DFT results

AlNi5, (010) thin film, roughly 11 Å in thickness, a {110} face of the cubic parent, outermost nickel substituted with platinum by DFT-PBEsol -> total magnetic moment per atom 0.22 μB/atom
In8IrLa2 (P4/mmm) by DFT (r2SCAN) -> electronic DOS in a window of about ±0.4 eV centered on the Fermi energy 0.386 states/eV per atom
CuGeF6 (P-1), neutral Cu-site vacancy (VCu), 32-atom simulation cell by DFT-PBEsol -> total spin magnetic moment of the cell 5 Bohr magnetons, maximum site-projected spin moment 1.058 Bohr magnetons
GaCu4Te5 (R3m) by DFT-PBEsol -> elastic modulus C33 84.34 GPa, elastic modulus C44 7.29 GPa, Poisson's ratio (Hill) 0.426, polycrystalline longitudinal sound velocity 3.420 km/s, transverse sound velocity vt of the polycrystalline aggregate 1.225 km/s, Debye temperature ΘD from the average sound velocity 141.2 K